First-principles data

We ran PBEsol on r2SCAN geometries on Sn on the Si site (Sn_Si) in cobalt disilicide [Fm-3m] (remark: not checked against measurements) and found that its solution energy (against bulk Sn and bulk Si) is 1.79 eV.
We ran r2SCAN on Ru on the C site (Ru_C) in tungsten hemicarbide [P-31m] (the lowest of the inequivalent sites, rich limits set by the pure elements or spontaneous vacancies, ignoring other compounds) (remark: not checked against measurements) and found that its solution energy (W-rich, Ru from bulk Ru) is 4.36 eV and its solution energy (C-rich, Ru from bulk Ru) is 4.44 eV.
When Br trapped at a vacancy of Ni in NiAl [Pm-3m] (Br next to 8 Al and 6 Ni, including the vacancy's formation, Br taken from Br2 gas, removed Ni referred to the pure element) is calculated with r2SCAN (remark: not checked against measurements), the solution energy (without zero-point energy) is 5.03 eV and the solution energy (with zero-point energy) is 5.05 eV.
When Si on the Al site (Si_Al) in vanadium aluminium carbide [P63/mmc] is calculated with r2SCAN (remark: not checked against measurements), the solution energy (against bulk Si and bulk Al) is 0.07 eV.
When an excess Zn atom in non-crystalline CaMgSi2O6 (charge 0, mean over cells' lowest sites) is calculated with r2SCAN+rVV10 on r2SCAN geometries (remark: not checked against measurements; a learned potential made the glass), the solution energy (against bulk Zn) is 1.75 eV and the solution energy (against a free Zn atom) is 0.06 eV.
We ran RPBE on r2SCAN geometries on Ge on the Ru site (Ge_Ru) in ruthenium monoaluminide [Pm-3m] (rich limits set by the pure elements or spontaneous vacancies, ignoring other compounds) (remark: not checked against measurements) and found that its solution energy (Ru-rich, Ge from bulk Ge) is 0.94 eV and its solution energy (Al-rich, Ge from bulk Ge) is -0.33 eV.
When one excess Cu atom in organosilicate low-k dielectric (SiCOH) with 1/4 of bridges as CH2 (charge -1, Fermi level at mid-gap, mean over cells' lowest sites) is calculated with HSE06 on r2SCAN geometries (remark: not checked against measurements; the glass is a bond-switching model), the solution energy (against a free Cu atom) is 0.26 eV.
We ran PBEsol on r2SCAN geometries on Ru on the Ti site (Ru_Ti) in Ti2CN [I41/amd] (an ordered alloy) (remark: not checked against measurements) and found that its solution energy (against bulk Ru and bulk Ti) is 4.11 eV.
We ran PBEsol on r2SCAN geometries on Ti on Zr's site in ZrN [Fm-3m] (rich limits set by the pure elements or spontaneous vacancies, ignoring other compounds) (remark: not checked against measurements) and found that its solution energy (Zr-rich, Ti from bulk Ti) is -0.02 eV and its solution energy (N-rich, Ti from bulk Ti) is -2.99 eV.
We ran rev-vdW-DF2 on r2SCAN+rVV10 geometries on one CO molecule in silicon oxycarbide (amorphous, 9 at% C, 0 at% H, model formula Si42C10O64) (at one cell's lowest site, centred 3.15 Å from the nearest atom of the undisturbed glass, closest contact C to O 2.96 Å) (remark: not checked against measurements; the glass is a bond-switching model; for the intact gas, which may also react with the glass) and found that its solution energy (from the free gas, negative if bound) is -0.31 eV.
When an extra Li atom in densified amorphous SiO2 (charge +1, Fermi level at mid-gap, mean over cells' lowest sites) is calculated with r2SCAN (remark: not checked against measurements; the glass is a bond-switching model), the solution energy (against bulk Li) is -1.95 eV and the solution energy (against a free Li atom) is -3.53 eV.
We ran r2SCAN on Ir interstitial in hydrogenated amorphous silicon carbonitride (a-SiCN:H, 39 at.% H) (charge +1, Fermi level at mid-gap, mean over cells' lowest sites) (remark: not checked against measurements; the glass is a bond-switching model; the glass settled further in some cells) and found that its solution energy (against bulk Ir) is 2.26 eV and its solution energy (against a free Ir atom) is -4.85 eV.
When the V_Al–I complex in scandium trialuminide [Pm-3m] (I next to 4 Sc and 8 Al, including the vacancy's formation, I taken from HI with release of H2, removed Al referred to the pure element) is calculated with RPBE on rescaled r2SCAN geometries (remark: not checked against measurements), the solution energy (without zero-point energy) is 3.15 eV and the solution energy (with zero-point energy from r2SCAN) is 3.16 eV.
We ran PBEsol on r2SCAN geometries on Al on the W site (Al_W) in tungsten mononitride [Pm-3m] (rich limits set by the pure elements or spontaneous vacancies, ignoring other compounds) (remark: not checked against measurements) and found that its solution energy (W-rich, Al from bulk Al) is 0.75 eV and its solution energy (N-rich, Al from bulk Al) is -0.34 eV.
We ran DD-PBE0 on r2SCAN geometries on an extra Mg atom in amorphous Al3O3N (charge +2, Fermi level at mid-gap, mean over cells' lowest sites) (remark: not checked against measurements; a learned potential made the glass; the glass settled further in some cells) and found that its solution energy (against a free Mg atom) is -3.26 eV.
When one NO molecule in hydrogenated amorphous SiCN with 21 atomic percent hydrogen (simulated as Si46N32C26H28) (at one cell's lowest site, centred 2.41 Å from the nearest atom of the undisturbed glass, closest contact O to H 2.35 Å) is calculated with rev-vdW-DF2 on r2SCAN+rVV10 geometries (remark: not checked against measurements; the glass is a bond-switching model; the search can miss sites where the gas takes an electron or reacts; for the intact gas, which may also react with the glass), the solution energy (from the free gas, negative if bound) is -0.35 eV.
We ran r2SCAN+rVV10 on one Xe atom in amorphous SiO2 of low density (at one cell's lowest site, centred 3.7 Å from the nearest atom of the undisturbed glass, closest contact Xe to O 3.71 Å) (remark: not checked against measurements; the glass is a bond-switching model) and found that its solution energy (from the free gas, negative if bound) is -0.37 eV and its zero-point correction to the solution energy is 0.00 eV.
We ran PBEsol on r2SCAN geometries on interstitial Ru (Ru_i) in vanadium(III) nitride [P-6m2] (remark: not checked against measurements; it pushes an atom of V off its site) and found that its solution energy (against bulk Ru) is 12.19 eV.
When B trapped at a vacancy in Ti [P63/mmc] (B next to 12 Ti, including the vacancy's formation, B taken from α-rhombohedral B) is calculated with RPBE on rescaled r2SCAN geometries (remark: not checked against measurements), the solution energy (without zero-point energy) is 0.92 eV.
When C bound to a monovacancy in platinum [Fm-3m] (C next to 5 Pt, including the vacancy's formation, C taken from CH4 with release of H2) is calculated with RPBE on rescaled r2SCAN geometries (remark: not checked against measurements; run without spin, though r2SCAN would give the crystal moments), the solution energy (without zero-point energy) is 3.27 eV and the solution energy (with zero-point energy from r2SCAN) is 2.73 eV.
We ran RPBE on r2SCAN geometries on Ta on Al's site in CuAl2 [I4/mcm] (rich limits set by the pure elements or spontaneous vacancies, ignoring other compounds) (remark: not checked against measurements) and found that its solution energy (Cu-rich, Ta from bulk Ta) is 0.29 eV and its solution energy (Al-rich, Ta from bulk Ta) is 0.52 eV.
We ran r2SCAN on an extra Zn atom in amorphous Si4O5N2 (charge +2, Fermi level at mid-gap, mean over cells' lowest sites) (remark: not checked against measurements; a learned potential made the glass) and found that its solution energy (against bulk Zn) is 2.31 eV and its solution energy (against a free Zn atom) is 0.84 eV.
When an excess Mo atom in non-crystalline Nb2O5 (charge +2, Fermi level at mid-gap, mean over cells' lowest sites) is calculated with r2SCAN (remark: not checked against measurements; a learned potential made the glass), the solution energy (against bulk Mo) is -1.66 eV and the solution energy (against a free Mo atom) is -7.27 eV.
We ran RPBE on r2SCAN geometries on Co on the Ti site (Co_Ti) in titanium diboride [P6/mmm] (remark: not checked against measurements; may not be converged with the cell's size) and found that its solution energy (against bulk Co and bulk Ti) is 4.13 eV.